Simulation summary

According to r²SCAN, Sr16Al24O48Se3Cl (F-43m, No. 216) has a crystal density of 3.16 g/cm3, a formation energy ΔE_cp relative to the most competing phases of 12 meV atom⁻¹, a cohesive energy of 6.06 eV/atom and a DOS at E_F of 0.04 per eV per atom.
According to r²SCAN, La2Ni4GaSi3 (P-4m2, No. 115) has a crystal density of 6.77 g/cm3, a formation energy ΔE_cp relative to the most competing phases of 14 meV atom⁻¹, a cohesive energy of 5.05 eV/atom and a DOS at E_F of 0.67 per eV per atom.
At the r²SCAN+rVV10 level, ordered Hg0.8Cd0.2Te (P3m1, No. 156) shows a crystal density of 7.42 g/cm3, a formation energy ΔE_cp relative to the most competing phases of 8 meV atom⁻¹, a cohesive energy of 1.91 eV/atom and a DOS at E_F of 0.00 per eV per atom.
According to r²SCAN, MnFeB2 (P21/m, No. 11) has a crystal density of 6.67 g/cm3, a formation energy ΔE_cp relative to the most competing phases of 23 meV atom⁻¹, a cohesive energy of 5.43 eV/atom and a DOS at E_F of 0.41 per eV per atom.
According to r²SCAN, Fe64GeSi63 (Pm-3m, No. 221) (ISPIN = 1) has a crystal density of 6.92 g/cm3, a cohesive energy of 4.92 eV/atom and a DOS at E_F of 0.128 per eV per atom.
At the r²SCAN level, Ti5Co3 (P4/mmm, No. 123) shows a crystal density of 6.09 g/cm3, a formation energy ΔE_cp relative to the most competing phases of 10 meV atom⁻¹, a cohesive energy of 5.00 eV/atom and a DOS at E_F of 0.65 per eV per atom.
At the r²SCAN level, Si19Te8 (R3c) shows a crystal density of 4.40 g/cm3, a formation energy ΔE_cp relative to the most competing phases of 109 meV atom⁻¹ and a cohesive energy of 3.91 eV/atom.
At the r²SCAN+rVV10 level, Cd2ZnTe2Se (Cmc21, No. 36) shows a crystal density of 5.74 g/cm3, a formation energy ΔE_cp relative to the most competing phases of 30 meV atom⁻¹ and a cohesive energy of 2.58 eV/atom.
According to r²SCAN, Sc4Ag3In (R-3m) has a crystal density of 6.24 g/cm3, a formation energy ΔE_cp relative to the most competing phases of 14 meV atom⁻¹, a cohesive energy of 3.73 eV/atom and a DOS at E_F of 0.76 per eV per atom.
According to r²SCAN+U, Li5Mn9TiO20 (P1, No. 1) has a crystal density of 4.19 g/cm3, a formation energy ΔE_cp relative to the most competing phases of 16 meV atom⁻¹ and a DOS at E_F of 0.03 per eV per atom.
At the r²SCAN level, Zr4MnBi2 (I4/mcm) shows a crystal density of 8.32 g/cm3, a formation energy ΔE_cp relative to the most competing phases of -31 meV atom⁻¹, a cohesive energy of 4.77 eV/atom and a DOS at E_F of 0.41 per eV per atom.
According to r²SCAN+rVV10, Na3GdI3Br3 (R3) has a crystal density of 4.13 g/cm3, a formation energy ΔE_cp relative to the most competing phases of 32 meV atom⁻¹ and a cohesive energy of 3.35 eV/atom.
At the r²SCAN level, HfNb5C6 (C2/m) shows a crystal density of 8.66 g/cm3, a formation energy ΔE_cp relative to the most competing phases of 4 meV atom⁻¹, a cohesive energy of 7.74 eV/atom and a DOS at E_F of 0.33 per eV per atom.
At the r²SCAN level, Mg2TiRh3 (P-3m1, No. 164) shows a crystal density of 7.71 g/cm3, a formation energy ΔE_cp relative to the most competing phases of 24 meV atom⁻¹, a cohesive energy of 4.80 eV/atom and a DOS at E_F of 0.34 per eV per atom.
At the r²SCAN level, Mg17HgAl11 (Cm, No. 8) shows a crystal density of 2.63 g/cm3, a formation energy ΔE_cp relative to the most competing phases of 9 meV atom⁻¹, a cohesive energy of 2.41 eV/atom and a DOS at E_F of 0.30 per eV per atom.
At the r²SCAN+U level, β-Ni2As2O7 (C2/m, No. 12) shows a crystal density of 4.93 g/cm3 and a formation energy ΔE_cp relative to the most competing phases of 34 meV atom⁻¹.
According to r²SCAN, Zr3AgN (Pm-3m, No. 221) has a crystal density of 7.37 g/cm3, a formation energy ΔE_cp relative to the most competing phases of 55 meV atom⁻¹, a cohesive energy of 5.78 eV/atom and a DOS at E_F of 0.51 per eV per atom.
According to r²SCAN+rVV10, Ca2HgSe3 (C2/c, No. 15) has a crystal density of 5.70 g/cm3, a formation energy ΔE_cp relative to the most competing phases of 96 meV atom⁻¹ and a cohesive energy of 3.76 eV/atom.
At the r²SCAN+U+rVV10 level, Mn3PdO8 (R-3m) shows a crystal density of 5.15 g/cm3 and a formation energy ΔE_cp relative to the most competing phases of 81 meV atom⁻¹.
According to r²SCAN, Mg2GaPN4 (Pmn21, No. 31) has a crystal density of 3.88 g/cm3, a formation energy ΔE_cp relative to the most competing phases of 34 meV atom⁻¹ and a cohesive energy of 4.57 eV/atom.
According to r²SCAN, KCuTe (P63/mmc, No. 194) has a crystal density of 4.45 g/cm3, a formation energy ΔE_cp relative to the most competing phases of -4 meV atom⁻¹ and a cohesive energy of 3.04 eV/atom.
According to r²SCAN, PbSc2S4 (Pnma) has a crystal density of 4.65 g/cm3, a formation energy ΔE_cp relative to the most competing phases of -5 meV atom⁻¹ and a cohesive energy of 4.99 eV/atom. Experimentally, PbSc2S4 (orthorhombic) has a density of 4.711 g/cm³ (X-ray density).
According to r²SCAN, Ruddlesden-Popper Sr3Cr2O7 (I4/mmm) has a crystal density of 5.47 g/cm3, a formation energy ΔE_cp relative to the most competing phases of 10 meV atom⁻¹, a cohesive energy of 5.44 eV/atom and a DOS at E_F of 0.41 per eV per atom.
At the r²SCAN+rVV10 level, ordered Sb2Se0.75S2.25 (P-1, No. 2) shows a crystal density of 4.91 g/cm3, a formation energy ΔE_cp relative to the most competing phases of 4 meV atom⁻¹ and a cohesive energy of 3.22 eV/atom.